We ran DFT-r2SCAN on RbAgCdTe₂ [No. 119] and found that its CBM effective mass is 0.17 m₀. We ran DFT-r2SCAN on RbAsSe₃ [No. 71] and found that its CBM effective mass is 0.53 m₀. When Li₂CdSnTe₂Se₂ [No. 42] is calculated with DFT-r2SCAN (remark: doubtful), the CBM effective mass is 0.27 m₀. When CaPdF₆ [No. 225] is calculated with EV93 (remark: doubtful), the CBM effective mass is 1.76 m₀. We ran DFT-r2SCAN on RbLi₂SbBr₆ [No. 148] and found that its CBM effective mass is 0.90 m₀. When RbBa₂TaO₅ [No. 71] is calculated with r2SCAN+D3(BJ), the CBM effective mass is 1.28 m₀. We ran DFT-r2SCAN on AlB₃N₃P [No. 8] and found that its CBM effective mass is 0.73 m₀. We ran optPBE-vdW on NaLi₃Be₂Te₄ [No. 8] and found that its CBM effective mass is 0.73 m₀. When Au3TaSe2Te2 [Cmm2] is calculated with MS2, the CBM effective mass is 0.24 m₀. When BaSe2Te [Cc] is calculated with DFT (LDA) (remark: doubtful: it relaxed to a cell whose proportions differ from the given one's by over 8%), the CBM effective mass is 0.52 m₀. When Sr₄BaTe₅ [No. 139] is calculated with rSCAN, the CBM effective mass is 0.38 m₀. When HfZrSiGeO₈ [No. 119] is calculated with vdW-DF3-opt2, the CBM effective mass is 0.75 m₀. We ran r2SCAN+D3(BJ) on Mo₂SSe₂Te [No. 6] (remark: doubtful) and found that its CBM effective mass is 0.67 m₀. When GaAlSb₂ [No. 11] is calculated with TASK (remark: doubtful), the CBM effective mass is 0.21 m₀. When KTlTeSe₄ [No. 8] is calculated with HLE16, the CBM effective mass is 0.45 m₀. We ran DFT (LDA) on Al7PAs5Sb [R3m] and found that its CBM effective mass is 0.37 m₀. We ran DFT-PBEsol on LiSrBi [No. 194] and found that its CBM effective mass is 0.33 m₀. When InAl4Sb4As [R3m] is calculated with DFT-HSE06, the CBM effective mass is 0.12 m₀. When LiTaO₂ [No. 194] is calculated with DFT-PBEsol (remark: doubtful), the CBM effective mass is 1.40 m₀. When Ge₅S₂Se₃ [No. 139] is calculated with DFT-HSE06 (remark: doubtful: the gap is so narrow that the bands may be inverted), the CBM effective mass is 0.14 m₀. When PbMg₄Se₅ [No. 44] is calculated with DFT (LDA), the CBM effective mass is 0.70 m₀. We ran DFT-r2SCAN on BaPbNb₂N₂O₄ [No. 107] (remark: doubtful) and found that its CBM effective mass is 0.62 m₀. When Cs₂TiBr₄Cl₂ [No. 139] is calculated with optB88-vdW (remark: doubtful), the CBM effective mass is 1.96 m₀. When K₃Au₃P₂ [No. 166] is calculated with DFT-r2SCAN (remark: doubtful), the CBM effective mass is 0.35 m₀.